Calculated properties

PBEsol+DMFT gives the cubic Nb1 Rh1 Ta1 Ti1(110) surface [F-43m] (6.7 Å thick) a maximum long-time d-shell magnetic moment in the paramagnetic phase of 0.292 μ_B, a largest equal-time local magnetic moment of any d shell of 1.810 μ_B and a m*/m_band of 1.159.
PBEsol+DMFT gives the tetragonal Al1 Mn2 Si1(100) surface [I4/mmm] (5.6 Å thick) a maximum long-time d-shell magnetic moment in the paramagnetic phase of 3.146 μ_B and a largest equal-time local magnetic moment of any d shell of 3.364 μ_B.
PBEsol+DMFT predicts that the anatase TiO2(101) surface [I41/amd] (7.0 Å thick) has a maximum long-time d-shell magnetic moment in the paramagnetic phase of 0.031 μ_B and a largest equal-time local magnetic moment of any d shell of 1.188 μ_B.
PBEsol+DMFT predicts that rhombohedral C1 S1 V2 [R-3m] has a maximum long-time d-shell magnetic moment in the paramagnetic phase of 0.184 μ_B and a largest equal-time local magnetic moment of any d shell of 1.797 μ_B.
PBEsol+DMFT predicts that a 2D form of monoclinic Cl6 Mg1 Mn2 [C2/m] (2 layers thick) (remark: not the ground state) has a maximum long-time d-shell magnetic moment in the paramagnetic phase of 4.869 μ_B and a largest equal-time local magnetic moment of any d shell of 4.881 μ_B.
PBEsol+DMFT gives rhombohedral Ni4 Ti3 [R-3] a maximum long-time d-shell magnetic moment in the paramagnetic phase of 0.107 μ_B and a largest equal-time local magnetic moment of any d shell of 1.629 μ_B.
PBEsol+DMFT gives a neutral Mn-on-Si antisite (5-fold site) in LaYMn4Si4 [P4/mmm] (30-atom cell) a maximum long-time d-shell magnetic moment in the paramagnetic phase of 2.227 μ_B and a largest equal-time local magnetic moment of any d shell of 2.793 μ_B.
PBEsol+DMFT gives the neutral aluminum vacancy (V_{Al}) in tetragonal Al1 As1 Ni5 [P4/mmm] (28-site supercell) a maximum long-time d-shell magnetic moment in the paramagnetic phase of 0.146 μ_B and a largest equal-time local magnetic moment of any d shell of 0.998 μ_B.
PBEsol+DMFT predicts that Cd substituting for Fe in Fe3Ge [Pm-3m] (1 in 24) has a maximum long-time d-shell magnetic moment in the paramagnetic phase of 1.663 μ_B and a largest equal-time local magnetic moment of any d shell of 2.248 μ_B.
PBEsol+DMFT predicts that a (100) film of MnPd2Ga (about 8 Å thick ({110} on the underlying tetragonal axes)) has a maximum long-time d-shell magnetic moment in the paramagnetic phase of 4.092 μ_B and a largest equal-time local magnetic moment of any d shell of 4.151 μ_B.
PBEsol+DMFT gives a gallium-on-silicon substitution (Ga_{Si}) in hexagonal Mn5 Si3 [P63/mcm] (1 in every 12 substituted) a maximum long-time d-shell magnetic moment in the paramagnetic phase of 2.826 μ_B and a largest equal-time local magnetic moment of any d shell of 3.175 μ_B.
PBEsol+DMFT gives monoclinic Pd5 V2 [C2/c] a maximum long-time d-shell magnetic moment in the paramagnetic phase of 1.123 μ_B, a largest equal-time local magnetic moment of any d shell of 2.239 μ_B and a m*/m_band of 1.858.